DFT results

- Rb₂AgBr₃Cl [#38], neutral chlorine vacancy (V_{Cl}), 28-atom supercell: rev-vdW-DF2 density of states within about 0.4 eV of the Fermi level 0.325 states/eV per atom
- Ti12ZnGa3 [P4/mmm], neutral Ti vacancy (site 2 of 5), 32-atom cell: SOGGA density of states within about 0.4 eV of the Fermi level 1.153 states/eV per atom